DFT results

[HISS] Cd₃Mg₂Se₂Te₃ (#160): theoretical Eg^dir = 1.711 eV, harmonic mean of the directional hole effective masses = 0.383 m_0